DFT results

According to r²SCAN+rVV10, H2 adsorbed on a full inhibitor layer of butanoic acid (bound by nPrCOOH + OH* → C4H7O2* + H2O; 3.4 per nm²) on amorphous SiO2 surface with an OH density of 4.1 nm⁻² (lateral cell area: 1.45 nm²) (remark: one patch of a glass that a learned potential made; the slab has a lower form) has a dipole moment change per cell upon adsorption (positive end outward = positive) of -0.02 e Å, a zero-point energy (ZPE) contribution to the adsorption energy of 0.05 eV and a harmonic entropy change of adsorption, ΔS_ads(250 °C, 1 bar) of -72 J/(mol K). At the r²SCAN+rVV10 level, H2 adsorbed on Mo(C6H6)* on a-HfO2 (6.7 OH/nm², formed via Mo(C6H6)2 → Mo(C6H6)* + C6H6) (lateral cell area: 1.19 nm²) (remark: one patch of a glass that a learned potential made; the precursor's own reaction is doubtful; the reference surface relaxed to a lower form) shows a dipole moment change per cell upon adsorption (positive end outward = positive) of 0.01 e Å and a zero-point energy (ZPE) contribution to the adsorption energy of 0.06 eV.